Calculated properties

lanthanum titanium trioxide [R-3c, rhombohedral], at 2 GPa | DFT (PBE) | calculated band gap 0.00 eV [expt.: LaTiO3 (orthorhombic perovskite, Pnma) at ambient pressure: band gap 0.2 eV (Mott gap)]
BaSrHf2O6 [I-42m], +2% biaxial strain in the (110) plane | PBEsol0 | calculated band gap 5.84 eV
SnGe2N4 [R3m, rhombohedral] | HSE06@PBE | calculated band gap 2.12 eV
Hf3ZrSe8 [P2/m, monoclinic] | HSE06@PBE | calculated band gap 1.21 eV
NiCuSi4 [P4/mmm], at 6 GPa | DFT (PBE) | calculated band gap 0.00 eV
Mg4Se3Te [P3m1], +1.6% uniaxial strain along [1-100] | HSE06@PBE | calculated band gap 2.42 eV
Zn3Pb5O8 [P4mm, tetragonal], lattice parameters set to Zn3Sn5O8 values | HSE06 hybrid DFT | calculated band gap 1.73 eV
Sr2CdAlBi4 [I-4m2], -4.5% biaxial strain in the (001) plane, other dimensions held | PBE+D4 | calculated band gap 0.00 eV
CaPbH4 [P-6m2, hexagonal] | MS2 | calculated band gap 0.00 eV
rutile manganese(II) fluoride | DFT (PBEsol) | calculated band gap 2.20 eV [expt.: band gap 9.0 eV (rutile)]
Ge2BiGaS5 [P3m1] | HSE06 hybrid DFT | calculated band gap 0.75 eV
Na2CoGaO4 [C2/m, monoclinic], uniaxial strain ∥ [010]: +1.6% | DFT (PBEsol) (remark: doubtful) | calculated band gap 1.05 eV
YScIn2N4 [P2/m, monoclinic] | DFT (PBE) | calculated band gap 1.47 eV
berlinite (AlPO4) [P3121], +3% uniaxial strain along [11-20], other dimensions held | PBE0@PBE | calculated band gap 8.28 eV [expt.: unstrained AlPO4 (phase not stated): optical gap 8.1 eV]
Li2NbBiO6 [R-3, rhombohedral], (0001) biaxial strain, ε = +4.5% | r2SCAN meta-GGA | calculated band gap 1.15 eV
CsPbI2Br perovskite [P4/mmm, tetragonal] | HSE03 | calculated band gap 1.69 eV